surface reaction CH$_{3}$CH$_{2}$I_ads → C$_{2}$H$_{5}$_ads + I_ads on Mo(110) with 3.6 × 10¹⁴ cm⁻² of preadsorbed PF$_{3}$, cell cross-section 1.12 nm^2
functional: RPBE//rev-vdW-DF2
remark: any barrier to entering the layer is left out; further bonds break past the saddle
energy of the transition state relative to the gas-phase reactant: -0.40 eV

the reaction SiH3CH3* → SiH2CH3* + H* on Si-terminated tetragonal MoSi2(112) precovered with 16.9 Si per nm², 1.24 nm² cell
functional: RPBE//rev-vdW-DF2
remark: the layer has a lower arrangement that the search missed; the surface itself rearranges; counts from the reactant's rearranged layer
energy of the transition state relative to the gas-phase reactant: 0.67 eV
energy of the transition state less that on the clean surface, both relative to the gas: 0.03 eV

reaction Al(CH3)2Cl* → Al(CH3)Cl* + CH3* on Al/Ni-terminated NiAl(110) precovered with 3.0 (EtCp) per nm², cell cross-section 1.64 nm^2
functional: rev-vdW-DF2
remark: this method missed its lab check on clean surfaces' barriers
energy of the transition state relative to the gas-phase reactant: 0.60 eV

scission of surface-bound Ir(CH$_{2}$CHCH$_{2}$)(CO)$_{3}$ into surface-bound Ir(CO)$_{3}$ and CH$_{2}$CHCH$_{2}$ on Ir(111) predosed with O to 7.4 atoms/nm², cell cross-section 1.61 nm^2
functional: optB88-vdW//rev-vdW-DF2
remark: the same calculation in rev-vdW-DF2 missed its lab check on clean surfaces' barriers; the barrier may be far too high, as the path may not begin at the reactant's lowest pose; a lower path, on which other bonds change too, may exist
energy of the transition state relative to the gas-phase reactant: -0.73 eV
energy of the transition state less that on the clean surface, both relative to the gas: 2.41 eV

dissociation of adsorbed NbF$_{5}$ into adsorbed NbF$_{4}$ and F on the Cl-covered, Si-terminated NbSi$_{2}$(10$\bar{1}$2) surface (7.8 Cl nm⁻²), cell cross-section 1.53 nm^2
functional: optB88-vdW//rev-vdW-DF2
remark: the same calculation in rev-vdW-DF2 missed its lab check on clean surfaces' barriers; the layer has a lower arrangement that the search missed; the surface itself rearranges; counts from the reactant's rearranged layer; any barrier to entering the layer is left out
energy of the transition state relative to the gas-phase reactant: -0.07 eV

the reaction SiH3N(CH3)2* → SiH2N(CH3)2* + H* on Si-terminated MnP-type RhSi(011) (axes b < a < c) precovered with 3.8 PF3 per nm², 1.58 nm² cell
functional: rev-vdW-DF2
remark: this method missed its lab check on clean surfaces' barriers; the layer rearranges into a higher form than its reference, and a lower one may exist
energy of the transition state relative to the gas-phase reactant: -0.86 eV
energy of the transition state less that on the clean surface, both relative to the gas: 0.85 eV

reaction Ru(Me-amd)2(CO)2* → Ru(CH3NC(CH3)NCH2)(Me-amd)(CO)2* + H* on Al-terminated RuAl(100) precovered with 2.5 CH3 per nm², 1.61 nm² cell, Me-amd: N,N'-dimethylacetamidinate
functional: RPBE//rev-vdW-DF2
remark: the barrier may be far too high, as the path may not begin at the reactant's lowest pose; any barrier to entering the layer is left out
energy of the transition state relative to the gas-phase reactant: 1.48 eV

the reaction AlI3* → AlI2* + I* on Al/Rh-terminated RhAl(110) precovered with 11.9 F per nm², 1.01 nm² cell
functional: RPBE//rev-vdW-DF2
remark: the layer has a lower arrangement that the search missed; the saddle has no imaginary mode on a rigid slab; the surface itself rearranges; counts from the reactant's rearranged layer; may include a further rebuilding of the surface; any barrier to entering the layer is left out
energy of the transition state relative to the gas-phase reactant: -0.69 eV

reaction Ru(EtCp)(dmpd)* → Ru(CH3C(CH)CHC(CH2)CH3)(EtCp)* + H* on Ru(0001) precovered with 7.5 CO per nm², 1.59 nm² cell, dmpd: 2,4-dimethylpentadienyl
functional: r²SCAN+rVV10//rev-vdW-DF2
remark: the same calculation in rev-vdW-DF2 missed its lab check on clean surfaces' barriers; any barrier to entering the layer is left out
energy of the transition state relative to the gas-phase reactant: -1.72 eV

reaction Cu(P(CH3)3)(Cp)* → Cu(P(CH3)3)* + (Cp)* on Al-terminated θ-CuAl2(001) precovered with 15.9 Al per nm², cell cross-section 1.83 nm^2
functional: r²SCAN+rVV10//rev-vdW-DF2
remark: the same calculation in rev-vdW-DF2 missed its lab check on clean surfaces' barriers; the saddle has no imaginary mode on a rigid slab; the saddle is mainly another motion than the bond's breaking
energy of the transition state relative to the gas-phase reactant: -1.88 eV
energy of the transition state less that on the clean surface, both relative to the gas: -0.16 eV

reaction IrCl(CO)3* → IrCl(CO)2* + CO* on Si-terminated IrSi(011) (axes b < a < c) precovered with 3.8 N(CH3)2 per nm², cell cross-section 1.57 nm^2
functional: rev-vdW-DF2
remark: this method missed its lab check on clean surfaces' barriers; the saddle has no imaginary mode on a rigid slab; any barrier to entering the layer is left out
energy of the transition state relative to the gas-phase reactant: -2.30 eV

the reaction Rh(acac)3* → Rh(acac)2* + acac* on Rh(211) precovered with 0.6 CH3 per nm², 1.78 nm² cell, acac: acetylacetonate
functional: r²SCAN+rVV10//rev-vdW-DF2
remark: the same calculation in rev-vdW-DF2 missed its lab check on clean surfaces' barriers; the energy of spin polarization is rev-vdW-DF2's; any barrier to entering the layer is left out; DFT didn't follow the whole path; the slab's lower magnetic state isn't used
energy of the transition state relative to the gas-phase reactant: -2.60 eV